Within r2SCAN+rVV10, La5Li6Se8 (R-3m) is found to have a formation energy of -1.9 eV/atom.
Within DFT-r2SCAN, Ir2PtSe5Te (Pnma) is found to have a formation energy of -0.4 eV/atom.
Within r2SCAN+U, CuO14S2Te2Y2 (P-1) is found to have a formation energy of -2.1 eV/atom.
Within r2SCAN+rVV10, GeTeTi (P4/nmm) is found to have a formation energy of -0.6 eV/atom.
Within DFT-r2SCAN, As2Pd2Tb (I4/mmm) is found to have a formation energy of -0.9 eV/atom.
Within DFT-HSE06, As4Ga3Ge5KLa2O2 (P2/m) is found to have a formation energy of -1.0 eV/atom.
Within DFT-r2SCAN, Pd6Ga2S9 (F222) is found to have a formation energy of -0.5 eV/atom.
Within DFT-r2SCAN, Al3Mn4Si5 (P4mm) is found to have a formation energy of -0.2 eV/atom.